First-principles data

formula & symmetry & system & method & cutoff frequency for 50% of the phonon heat transport in 100 nm grains [cm-1] & cutoff frequency for 90% of the phonon heat transport in 100 nm grains [cm-1] \\
\hline
monoclinic Sr5SeS4 & C2/m & at a temperature of 600 K & r²SCAN+rVV10 & 72 & 132 \\
orthorhombic Y2TeO6 & P2_12_12_1 & at a temperature of 300 K & DFT (r2SCAN) & 68 & 159 \\